First-principles data

Compound	Space group	Functional	Formation energy [eV per atom]
tetragonal Mg2Rh4GaGe	P4/mmm	r2SCAN	-0.71
monoclinic PbCeAuTe3	P21/m	r2SCAN+rVV10	-0.86
tetragonal Y2Ni3CuAl4	P-4m2	r2SCAN	-0.54
orthorhombic LaGd2Mg3Ir3	Amm2	r2SCAN	-0.66
HfNbSi2As2	P4mm	r2SCAN	-0.69
monoclinic Au2NpBr6	C2/c	r2SCAN+rVV10	-0.89
monoclinic PdGeSb	P21/c	r2SCAN	-0.28
Sr2Ga2Ge	C2/m	r2SCAN	-0.59
BaInAs	Pnma	r2SCAN+rVV10	-1.02
tetragonal MgPd14In	P4/mmm	r2SCAN	-0.25
orthorhombic TaWMo4	Cmmm	r2SCAN	-0.10
orthorhombic perovskite SmNiO3	-	r2SCAN+U	-2.48